First-principles data

r2SCAN run on NbTa5Mo6 (space group #71) finished: lattice parameter a = 4.547 angstrom, lattice parameter b = 6.429 angstrom, c-axis length = 13.66 angstrom, crystallographic density D_x = 13.09 g/cc, average nearest-neighbor distance ⟨d_NN⟩ = 2.782 angstrom, shortest Mo–neighbor distance in the first coordination shell = 2.781 angstrom